According to r2SCAN meta-GGA, CaCu2ZnGa in Imm2 has an electron occupation of the 4p subshell per gallium atom of 3.2 and a normalized first moment of the occupied Ga 4p projected density of states about E_F of -2.54 eV.
At the r2SCAN meta-GGA level, FeLa2Ge3 in No. 69 shows an electron occupation of the 4s subshell per germanium atom of 1.3, a normalized first moment of the occupied Ge 4s projected density of states about E_F of -8.73 eV, an electron occupation of the 4p subshell per germanium atom of 2.9 and a normalized first moment of the occupied Ge 4p projected density of states about E_F of -2.74 eV.
At the r2SCAN meta-GGA level, LiLaPu2N4 in Cmcm shows an electron occupation of the 5d subshell per lanthanum atom of 1.4, a normalized first moment of the occupied La 5d projected density of states about E_F of -3.10 eV, an electron occupation of the 4f subshell per lanthanum atom of 0.2, a normalized first moment of the occupied La 4f projected density of states about E_F of -2.56 eV, an electron occupation of the 6d subshell per plutonium atom of 1.6 and a normalized first moment of the occupied Pu 6d projected density of states about E_F of -3.47 eV.
At the r2SCAN meta-GGA level, In2Zn17 in No. 166 shows an electron occupation of the 3d subshell per zinc atom of 10, a normalized first moment of the occupied Zn 3d projected density of states about E_F of -7.92 eV, an electron occupation of the 5s subshell per indium atom of 1.8, a normalized first moment of the occupied In 5s projected density of states about E_F of -4.88 eV, an electron occupation of the 5p subshell per indium atom of 2.8 and a normalized first moment of the occupied In 5p projected density of states about E_F of -3.66 eV.
According to r2SCAN meta-GGA, La8C3N in No. 186 has an electron occupation of the 5d subshell per lanthanum atom of 2.0, a normalized first moment of the occupied La 5d projected density of states about E_F of -1.59 eV, an electron occupation of the 4f subshell per lanthanum atom of 0.2, a normalized first moment of the occupied La 4f projected density of states about E_F of -1.60 eV, an electron occupation of the 2p subshell per carbon atom of 3.0 and a normalized first moment of the occupied C 2p projected density of states about E_F of -1.80 eV.
According to r2SCAN meta-GGA, La3Ni4In7 in C2/m has an electron occupation of the 5s subshell per indium atom of 1.1, a normalized first moment of the occupied In 5s projected density of states about E_F of -5.71 eV, an electron occupation of the 5p subshell per indium atom of 2.1 and a normalized first moment of the occupied In 5p projected density of states about E_F of -2.70 eV.
According to r2SCAN meta-GGA, CsNaSnF6 in Pbcn has an electron occupation of the 5p subshell per cesium atom of 6.0, an occupied Cs 5p band center relative to the valence band maximum of -3.78 eV, an electron occupation of the 5s subshell per tin atom of 0.5, an occupied Sn 5s band center relative to the valence band maximum of -4.89 eV, an electron occupation of the 5p subshell per tin atom of 0.7 and an occupied Sn 5p band center relative to the valence band maximum of -2.55 eV.
At the r2SCAN meta-GGA level, UTh2La3N6 in No. 12 shows an electron occupation of the 5f subshell per thorium atom of 0.6, a normalized first moment of the occupied Th 5f projected density of states about E_F of -2.72 eV, an electron occupation of the 6d subshell per uranium atom of 1.8, a normalized first moment of the occupied U 6d projected density of states about E_F of -3.79 eV, an electron occupation of the 5f subshell per uranium atom of 2.6 and a normalized first moment of the occupied U 5f projected density of states about E_F of -1.82 eV.
At the r2SCAN+rVV10 level, CsSb4O6Br in P6/mmm shows an electron occupation of the 2p subshell per oxygen atom of 5.0, an occupied O 2p band center relative to the valence band maximum of -2.99 eV, an electron occupation of the 4p subshell per bromine atom of 5.6 and an occupied Br 4p band center relative to the valence band maximum of -1.08 eV.
According to r2SCAN+rVV10, BiCuBa in No. 194 has an electron occupation of the 6p subshell per bismuth atom of 4.6 and a normalized first moment of the occupied Bi 6p projected density of states about E_F of -2.58 eV.
At the r2SCAN meta-GGA level, Lu2Ba3O7 in No. 139 shows an electron occupation of the 2p subshell per oxygen atom of 5.0 and a normalized first moment of the occupied O 2p projected density of states about E_F of -1.49 eV.
According to r2SCAN meta-GGA, Sn2InRh2NiLa3 in No. 38 has an electron occupation of the 4d subshell per rhodium atom of 8.4, a normalized first moment of the occupied Rh 4d projected density of states about E_F of -2.14 eV, an electron occupation of the 5s subshell per indium atom of 1.2, a normalized first moment of the occupied In 5s projected density of states about E_F of -5.46 eV, an electron occupation of the 5p subshell per indium atom of 2.1 and a normalized first moment of the occupied In 5p projected density of states about E_F of -2.31 eV.
At the r2SCAN meta-GGA level, GaCu4La in No. 65 shows an electron occupation of the 4s subshell per gallium atom of 1.3, a normalized first moment of the occupied Ga 4s projected density of states about E_F of -6.74 eV, an electron occupation of the 4p subshell per gallium atom of 2.7 and a normalized first moment of the occupied Ga 4p projected density of states about E_F of -3.01 eV.
According to r2SCAN+rVV10, La4Cu3Sb8 in I-42m has an electron occupation of the 5d subshell per lanthanum atom of 2.2, a normalized first moment of the occupied La 5d projected density of states about E_F of -2.62 eV, an electron occupation of the 4f subshell per lanthanum atom of 0.2, a normalized first moment of the occupied La 4f projected density of states about E_F of -1.54 eV, an electron occupation of the 3d subshell per copper atom of 9.7 and a normalized first moment of the occupied Cu 3d projected density of states about E_F of -3.24 eV.
According to r2SCAN+rVV10, C4H4CuO6 in P21212 has an electron occupation of the 3d subshell per copper atom of 9.2, an occupied Cu 3d band center relative to the valence band maximum of -2.15 eV, an electron occupation of the 1s subshell per hydrogen atom of 0.5, an occupied H 1s band center relative to the valence band maximum of -6.61 eV, an electron occupation of the 2p subshell per carbon atom of 2.0 and an occupied C 2p band center relative to the valence band maximum of -6.44 eV.
At the r2SCAN+U level, CoTiV4O12 in C2 shows an electron occupation of the 2p subshell per oxygen atom of 4.8 and an occupied O 2p band center relative to the valence band maximum of -3.86 eV.
At the r2SCAN meta-GGA level, Ni2NbMg in No. 225 shows an electron occupation of the 4d subshell per niobium atom of 4.6, a normalized first moment of the occupied Nb 4d projected density of states about E_F of -2.70 eV, an electron occupation of the 3d subshell per nickel atom of 8.9 and a normalized first moment of the occupied Ni 3d projected density of states about E_F of -2.19 eV.
According to r2SCAN meta-GGA, RhPd3Te2 in No. 72 has an electron occupation of the 4d subshell per palladium atom of 9.3, a normalized first moment of the occupied Pd 4d projected density of states about E_F of -2.78 eV, an electron occupation of the 4d subshell per rhodium atom of 8.4, a normalized first moment of the occupied Rh 4d projected density of states about E_F of -2.72 eV, an electron occupation of the 5s subshell per tellurium atom of 1.8 and a normalized first moment of the occupied Te 5s projected density of states about E_F of -12.57 eV.
According to r2SCAN+U, IrCu6O8Cl in No. 225 has an electron occupation of the 3p subshell per chlorine atom of 5.7 and an occupied Cl 3p band center relative to the valence band maximum of -2.16 eV.
According to r2SCAN meta-GGA, KNaPb2F6 in P21/c has an electron occupation of the 3p subshell per potassium atom of 6.0, an occupied K 3p band center relative to the valence band maximum of -11.40 eV, an electron occupation of the 6s subshell per lead atom of 1.8, an occupied Pb 6s band center relative to the valence band maximum of -4.99 eV, an electron occupation of the 6p subshell per lead atom of 0.7 and an occupied Pb 6p band center relative to the valence band maximum of -3.36 eV.
At the r2SCAN meta-GGA level, AlMnCo2 in No. 123 shows an electron occupation of the 3d subshell per cobalt atom of 8.0, a normalized first moment of the occupied Co 3d projected density of states about E_F of -1.69 eV, an electron occupation of the 3d subshell per manganese atom of 5.7, a normalized first moment of the occupied Mn 3d projected density of states about E_F of -2.21 eV, an electron occupation of the 3p subshell per aluminum atom of 2.5 and a normalized first moment of the occupied Al 3p projected density of states about E_F of -3.74 eV.
According to r2SCAN+rVV10, AlNSBr3 in No. 14 has an electron occupation of the 3p subshell per aluminum atom of 1.0, an occupied Al 3p band center relative to the valence band maximum of -2.77 eV, an electron occupation of the 2p subshell per nitrogen atom of 3.7, an occupied N 2p band center relative to the valence band maximum of -5.21 eV, an electron occupation of the 3p subshell per sulfur atom of 3.0 and an occupied S 3p band center relative to the valence band maximum of -4.47 eV.
At the r2SCAN meta-GGA level, FeZr4Si in No. 124 shows an electron occupation of the 4d subshell per zirconium atom of 3.1, a normalized first moment of the occupied Zr 4d projected density of states about E_F of -1.51 eV, an electron occupation of the 3d subshell per iron atom of 6.7, a normalized first moment of the occupied Fe 3d projected density of states about E_F of -2.44 eV, an electron occupation of the 3p subshell per silicon atom of 3.0 and a normalized first moment of the occupied Si 3p projected density of states about E_F of -2.97 eV.
At the r2SCAN meta-GGA level, RuMoVNb in No. 99 shows an electron occupation of the 4d subshell per ruthenium atom of 7.3 and a normalized first moment of the occupied Ru 4d projected density of states about E_F of -3.20 eV.
According to r2SCAN meta-GGA, Ti2Hf3Sb3 in No. 193 has an electron occupation of the 5d subshell per hafnium atom of 3.3, a normalized first moment of the occupied Hf 5d projected density of states about E_F of -2.40 eV, an electron occupation of the 3d subshell per titanium atom of 3.1, a normalized first moment of the occupied Ti 3d projected density of states about E_F of -1.71 eV, an electron occupation of the 5s subshell per antimony atom of 1.4 and a normalized first moment of the occupied Sb 5s projected density of states about E_F of -10.91 eV.
According to r2SCAN meta-GGA, AuBa2Ge in No. 11 has an electron occupation of the 5p subshell per barium atom of 6.0, a normalized first moment of the occupied Ba 5p projected density of states about E_F of -14.13 eV, an electron occupation of the 5d subshell per gold atom of 9.8, a normalized first moment of the occupied Au 5d projected density of states about E_F of -4.59 eV, an electron occupation of the 4s subshell per germanium atom of 1.8 and a normalized first moment of the occupied Ge 4s projected density of states about E_F of -7.87 eV.
According to r2SCAN meta-GGA, Au2Cu3La in No. 191 has an electron occupation of the 5d subshell per gold atom of 9.6 and a normalized first moment of the occupied Au 5d projected density of states about E_F of -5.24 eV.
At the r2SCAN+rVV10 level, LaTlGeS4 in No. 11 shows an electron occupation of the 6s subshell per thallium atom of 1.9, an occupied Tl 6s band center relative to the valence band maximum of -3.68 eV, an electron occupation of the 6p subshell per thallium atom of 0.8, an electron occupation of the 5d subshell per lanthanum atom of 1.7, an electron occupation of the 4f subshell per lanthanum atom of 0.2 and an occupied La 4f band center relative to the valence band maximum of -1.27 eV.
At the r2SCAN meta-GGA level, Zn2SrK2H8 in No. 166 shows an electron occupation of the 3p subshell per potassium atom of 6.0, an occupied K 3p band center relative to the valence band maximum of -12.69 eV, an electron occupation of the 3d subshell per zinc atom of 10, an occupied Zn 3d band center relative to the valence band maximum of -5.12 eV, an electron occupation of the 1s subshell per hydrogen atom of 1.6 and an occupied H 1s band center relative to the valence band maximum of -1.67 eV.
At the r2SCAN+rVV10 level, C15H7BBr4F2N2 in No. 15 shows an electron occupation of the 2p subshell per carbon atom of 2.7, an occupied C 2p band center relative to the valence band maximum of -5.01 eV, an electron occupation of the 1s subshell per hydrogen atom of 0.7, an occupied H 1s band center relative to the valence band maximum of -6.11 eV, an electron occupation of the 2p subshell per boron atom of 1.1 and an occupied B 2p band center relative to the valence band maximum of -7.13 eV.
According to r2SCAN meta-GGA, Sc2ZrMoO8 in Cmmm has an electron occupation of the 2p subshell per oxygen atom of 4.9 and an occupied O 2p band center relative to the valence band maximum of -2.42 eV.
According to r2SCAN+rVV10, C22H18CuN10O14S4 in No. 2 has an electron occupation of the 2p subshell per nitrogen atom of 2.4, an occupied N 2p band center relative to the valence band maximum of -6.40 eV, an electron occupation of the 1s subshell per hydrogen atom of 0.6, an occupied H 1s band center relative to the valence band maximum of -5.21 eV, an electron occupation of the 3p subshell per sulfur atom of 3.8 and an occupied S 3p band center relative to the valence band maximum of -3.26 eV.